{"compound": "4H-SiC", "space_group": "P63mc, no. 186", "system": "C-site Se, 4H phase, defect on the C h site, charge state +2, without free-carrier scattering, orientationally averaged", "method": "PBEsol (partly with r2SCAN force constants) + T-matrix and Boltzmann transport", "remark": "the same calculation in r2SCAN missed its lab check on dopants that give free carriers; the defect's scattering is probably a little low", "defect density required to reduce the lattice thermal conductivity by 10% at room temperature [per cm³]": 1.8e+18, "defect density required to reduce the lattice thermal conductivity by 50% at room temperature [per cm³]": 4.8e+19}